## Hf2Pt2GaBi (I-42d)
PBEsol results
Debye temperature from elastic wave velocities: 250.9 K